{"compound": "PbTaSbO6", "space_group": "F-43m, cubic", "method": "LAK", "electron effective mass [m₀]": 0.35}
{"compound": "PbCdSSe", "space_group": "Pmm2", "method": "DFT (PBEsol)", "remark": "doubtful", "DOS near EF (about ±0.2 eV) [states/eV per atom]": 0.057}